Computed values

otherwise clean (110)-oriented InSb surface, reaction C2H5* → C2H5(g) (desorption of a radical) at a surface In atom, with a bare neighbouring Sb atom, 1.80 nm² surface cell; RPBE//r²SCAN+rVV10 (remark: not checked against measurements); reaction energy for desorption 0.64 eV
otherwise clean InP(111)A-2×2, reaction Cl* → Cl(g) (desorption of a radical) at a surface In atom, a neighbouring P bears nothing, 1.80 nm² cell; HSE06-D3(BJ)//r²SCAN+rVV10 (remark: not checked against measurements); reaction energy for desorption 2.44 eV
otherwise clean InAs(001)-β2(2×4), reaction CH3* → CH3(g) (desorption of a radical) at a surface As atom, a neighbouring As bears nothing, the dimer is a top one, 2.96 nm² cell; HSE06-D3(BJ)//r²SCAN+rVV10 (remark: not checked against measurements); reaction energy for desorption 1.66 eV
otherwise clean InAs(111)B-2×2, reaction Cl* → Cl(g) (desorption of a radical) at a surface As adatom, with a bare neighbouring As atom, 1.92 nm² surface cell; HSE06-D3(BJ)//r²SCAN+rVV10 (remark: not checked against measurements); reaction energy for desorption 1.55 eV
otherwise H-covered diamond(110), reaction NH2* → NH2(g) (desorption of a radical) at a surface C atom, a neighbouring C bears H, 1.07 nm² cell; ωB97M-V//r²SCAN+rVV10 (remark: not checked against measurements); reaction energy for desorption 3.43 eV